Computed values

chalcopyrite CuInS2 (I-42d), Nb substituting for In, 1 in 8; r2SCAN meta-GGA; total spin moment per cell: 1.999 μB; largest single-site spin moment (m_max): 1.221 μB
Y₆RuI₁₀ (P-1), neutral interstitial iodine, 34-site supercell; HSE06 hybrid DFT; total spin moment per cell: 1 μB; largest single-site spin moment (m_max): 0.233 μB
Ag2O3 (Fdd2), Pd substituting for Ag, 1 in 12; r2SCAN+rVV10; total spin moment per cell: 1 μB; largest single-site spin moment (m_max): 0.554 μB
Ga3AlP2As2 (Fmm2), neutral As vacancy, 32-atom cell; rMS-RPBEl; total spin moment per cell: 0.969 μB; largest single-site spin moment (m_max): 0.118 μB